DFT results

With r2SCAN, we obtain for BiCd2O6As [Cmc2_1, orthorhombic] a volume of 14 Å^3/atom.
Calculations on Ge2S3 [P-31m, trigonal] with r2SCAN+rVV10 yield a volume of 24 Å^3/atom.